| formula | symmetry | case | functional | remark | substitution energy E<sub>sub</sub> [eV] |
|---|---|---|---|---|---|
| fergusonite YNbO<sub>4</sub> | C2/c | substitutional Bi on the Y site (Bi<sub>Y</sub>), 1 in 4 | r2SCAN | - | 7.2 |
| Hf2AuN | P6_3/mmc, no. 194 | substitutional Sb impurity at the Au site (SbAu), 1 out of 8 | AM05 | doubtful: it includes the strain energy of another functional's geometry | -0.1 |
| ScFeAl5 | P4/mmm | Os substituting for Fe, 1 in 4 | r2SCAN | - | -1.1 |
| Ca-Zn compound CaZn | R-3m | substitutional Ni on the Zn site (Ni<sub>Zn</sub>), 1 in 14 | HSE06 | - | 0.3 |
| Pt3In2 | P63/mmc | Bi substituting for In (site 3 of 3), 1 in 16 | r²SCAN+rVV10 | doubtful: it includes the strain energy of another functional's geometry | 1.4 |
| vanadium iron aluminum silicide (VFe<sub>4</sub>AlSi<sub>2</sub>) | R-3m | substitutional Zr on the vanadium site (Zr<sub>V</sub>), 1 in 4 | PBEsol | - | 1.1 |
| Nb2Mo3N5 | P-6m2 | C substituting for N (site 3 of 3), 1 in 20 | r²SCAN+SOC | doubtful: it includes the strain energy of another functional's geometry | -0.2 |
| iron boride (FeB) | Cmcm | substitutional Sb on the Fe site (Sb<sub>Fe</sub>), 1 in 12 | PET-OMat-S (machine-learned potential) | - | 5.6 |